r2SCAN+rVV10 predicts that the reaction N-H* + Ru(dmbd)(CO)3 → N-Ru(CO)3(dmbd·H)* (Ru(dmbd)(CO)3 = tricarbonyl(2,3-dimethylbutadiene)ruthenium) on amorphous Si2N2O with 1.7 NH2, 3.4 OH and 3.4 NH per nm² (1.18 nm² cell) (remark: its edge-sharing tetrahedra may be unusually reactive; one patch of a glass that a learned potential made; the slab has a lower form) has a final-state (FS) bond length of the new H–C bond of 1.11 Å and a final-state (FS) bond length of the new Ru–N bond of 2.04 Å.

r2SCAN+rVV10 gives the reaction O-H* + Ru(cymene)(chd) → O-Ru(chd)(cymene·H)* (Ru(cymene)(chd) = (1,3-cyclohexadiene)(p-cymene)ruthenium) on Co native oxide surface model: wurtzite CoO(0001), 5.7 OH/nm², all bridging (1.40 nm² periodic slab model) a final-state (FS) bond length of the new H–C bond of 1.09 Å and a final-state (FS) bond length of the new Ru–O bond of 2.12 Å.

r2SCAN+rVV10 predicts that the reaction N-H* + CCTBA → N-Co2(CO)6(C6H10·H)* (with further changes of bonds; CCTBA = dicobalt hexacarbonyl tert-butylacetylene) on non-crystalline Si₃N₄ with 4.3 surface NH₂ and 4.3 surface NH per square nanometer (1.16 nm² periodic slab model) (remark: its edge-sharing tetrahedra may be unusually reactive; one patch of a glass that a learned potential made; other bonds change too; the slab has a lower form) has a final-state (FS) bond length of the new H–C bond of 1.09 Å and a final-state (FS) bond length of the new Co–N bond of 2.29 Å.

r2SCAN+rVV10 predicts that the reaction O-H* + Ru(tmm)(CO)3 → O-Ru(CO)3(tmm·H)* (Ru(tmm)(CO)3 = tricarbonyl(trimethylenemethane)ruthenium) on Si(100)-(2×1) surface with one OH and one H per dimer and all OH groups aligned on one side of the row (1.18 nm² periodic slab model) has a final-state (FS) bond length of the new H–C bond of 1.09 Å and a final-state (FS) bond length of the new Ru–O bond of 2.08 Å.

r2SCAN+rVV10 predicts that the reaction Mo(C6H6)* + H2 → MoH(C6H6·H)* on hydroxylated monoclinic ZrO2(-111), with 4.5 bridging OH per nm², carrying the product of Mo(C6H6)2 → Mo(C6H6)* + C6H6 (1.33 nm² periodic slab model) (remark: a structure isn't fully relaxed; the precursor's own reaction is doubtful) has a final-state (FS) bond length of the new H–C bond of 1.09 Å and a final-state (FS) bond length of the new Mo–H bond of 1.84 Å.